Calculated properties

With LAK ΔSCF on r2SCAN geometries, we obtain for a Ga atom (neighbours O at 1.86, 1.89, 1.91, 1.91 and 2.28 Å; nearest metal Zn at 2.99 Å; 2.0 Å from the defect) at an O vacancy (charge +2; the missing O was bonded to 2 Ga and 1 Zn; nearest metals Zn at 1.8 Å, Ga at 2.0 Å, Ga at 2.4 Å, Ga at 3.0 Å and Zn at 3.2 Å) in amorphous Ga-Zn oxide (Ga:Zn = 1:1) (remark: not checked against measurements; a learned potential made the glass; without the cell's charged background, about 0.2 eV higher per unit of positive charge) a gallium 2p core-level binding energy minus its mean value in the film without defects of 0.43 eV.
With r2SCAN ΔSCF, we obtain for a Ga atom (with a share of the trapped electrons; neighbours O at 1.88, 1.90 and 1.95 Å; nearest metal In at 2.61 Å; 2.33 Å from the defect) at interstitial H (charge -1; as a hydroxyl; nearest metals Ga at 2.3 Å, In at 2.4 Å, Ga at 2.6 Å, In at 2.6 Å and In at 3.4 Å) in amorphous In-Ga oxide (In:Ga = 3:1) (remark: not checked against measurements; a learned potential made the glass; it may ionize in a larger cell; metals trap two of the electrons, and in HSE06 such forms are almost never as stable as charge +1; without the cell's charged background, about 0.2 eV higher per unit of positive charge) a gallium 2p core-level binding energy minus its mean value in the film without defects of -0.55 eV.
Calculations on a Ga atom (neighbours O at 1.90, 1.93, 2.00 and 2.08 Å; H at 1.63 Å; nearest metal Ga at 2.85 Å; 1.63 Å from the defect) at interstitial H (charge -1; as H on metal; nearest metals Ga at 1.6 Å, Ga at 1.6 Å, Ga at 2.9 Å, Ga at 3.0 Å and Ga at 3.3 Å) in amorphous GaZnO_x (Ga/Zn = 5/1) with HSE06 ΔSCF on r2SCAN geometries (remark: not checked against measurements; a learned potential made the glass; usually not the lowest form at this charge; without the cell's charged background, about 0.2 eV higher per unit of positive charge) yield a gallium 2p core-level binding energy minus its mean value in the film without defects of -0.02 eV.
Calculations on Ga on Al's site next to Si on Al's site in wurtzite AlN in P63mc (charge +1, atom: Ga with 4 N at 1.93 to 2.00 Å, part of the defect) with HSE06 ΔSCF on r2SCAN geometries (remark: such values missed their lab check, which had only other elements) yield a Ga 2p core-level shift with respect to Ga_Al in the 0 charge state of 0.61 eV.
With LAK ΔSCF on r2SCAN geometries, we obtain for a Ga atom (neighbours O at 1.80, 1.81, 1.86 and 1.89 Å; nearest metal Ga at 2.96 Å) in amorphous GaZnO_x (Ga/Zn = 2/1) (defect-free, quenched sample 4) (remark: not checked against measurements; a learned potential made the glass) a gallium 2p core-level binding energy minus its mean value in the film without defects of -0.04 eV.
With r2SCAN ΔSCF, we obtain for a Ga atom (neighbours O at 1.83, 1.87, 1.89 and 1.93 Å; nearest metal Zn at 2.76 Å) in amorphous GaZnO_x (Ga/Zn = 1/2) (defect-free, quenched sample 7) (remark: not checked against measurements; a learned potential made the glass) a gallium 2p core-level binding energy minus its mean value in the film without defects of 0.39 eV.
With LAK ΔSCF on r2SCAN geometries, we obtain for a Ga atom (with a share of the trapped electrons; neighbours O at 1.91, 1.91 and 1.93 Å; nearest metal Zn at 2.42 Å; 1.98 Å from the defect) at an O vacancy holding one H (charge -1; as H on metal; the missing O was bonded to 1 In, 1 Ga and 2 Zn; nearest metals Ga at 2.0 Å, Zn at 2.1 Å, Zn at 2.1 Å, In at 2.5 Å and Ga at 3.3 Å) in In-Ga-Zn oxide (amorphous, 3:1:2 metal atomic ratio) (remark: not checked against measurements; a learned potential made the glass; it may ionize in a larger cell; metals trap two of the electrons, and in HSE06 such forms are almost never as stable as charge +1; without the cell's charged background, about 0.2 eV higher per unit of positive charge) a gallium 2p core-level binding energy minus its mean value in the film without defects of -0.69 eV.
With PBEsol ΔSCF on HSE06 geometries, we obtain for a Ga atom (bonded to 3 N at 1.93 to 1.94 Å; 2.0 Å from the defect's centre; 3.6 Å into the GaN from the interface at the Ga face (0001) of GaN) at an N vacancy (charge +1; 4.2 Å into the GaN from the interface at the Ga face (0001) of GaN) in a stack of coherently strained Al0.25Ga0.75N on GaN(0001) (remark: atoms' shifts narrowly missed their lab check; one small model of the interface; the alloy is an ordered stand-in) a ΔBE (Ga 2p, same atom, with defect minus without) of 0.49 eV, a Ga 2p core-level shift in the initial-state approximation, with respect to the same atom in the absence of the defect of 0.90 eV and a final-state component of the Ga 2p CLS vs. the same atom in the defect-free cell of -0.41 eV.